When TaRu$_{2}$Al (P4/mmm, no. 123) is calculated with PET-OMAD-S (machine-learned potential), the average volume per atom is 14 A^3/atom.

When an ultrathin sheet of Sn$_{2}$PtS$_{4}$Se$_{2}$ (ε$_{biax}$ = +1.6% in plane) is calculated with r2SCAN meta-GGA, the VBM depth below vacuum is 6.7 eV.

We ran MACE-MPA-0 (machine-learned potential) on W$_{3}$AlC$_{2}$ (P6$_{3}$/mmc, no. 194) (under biaxial strain of +2.25% in the (0001) plane) and found that its energy difference ΔE with respect to the unstrained lattice is 13.66 meV/atom and its average of the two in-plane principal stresses (tension taken as positive) is 7.696 GPa.

We ran MS2 on an ultrathin sheet of MoReS$_{4}$ (uniaxially strained in-plane by -0.5%, normal to a shortest lattice vector) and found that its work function is 4.6 eV.